Simulation summary

monoclinic AuPO<sub>4</sub> [C2/c] by GGA-PBEsol (remark: doubtful) → lattice parameter b 6.031 angstrom
monoclinic In<sub>3</sub>GaTeS<sub>3</sub> [Pm], substitutional tin impurity at the indium site (Sn<sub>In</sub>) (next to 1 In and 3 S), 16.7% Sn doping by r²SCAN → lattice parameter b 4.012 angstrom, cell parameter along the c axis 11.16 angstrom, ΔV<sub>atom</sub>/V<sub>atom</sub> -3.893 %